DFT results

r2SCAN+rVV10 predicts that orthorhombic C5H9LuN2O8 in C2221, No. 20 has a minimum nitrogen–hydrogen bond distance d_min of 1.02 Å, a minimum hydrogen–carbon bond distance d_min of 1.09 Å, a minimum carbon–oxygen bond distance d_min of 1.25 Å and a minimum lutetium–oxygen bond distance d_min of 2.24 Å.